Calculations on aluminium antimonide (AlSb) (+1.6% uniaxial strain along [110]) with r2SCAN+rVV10 yield a calculated minimum direct energy gap of 1.925 eV. In the lab, unstrained AlSb (F-43m) shows a smallest direct gap of 2.21 eV (298 K).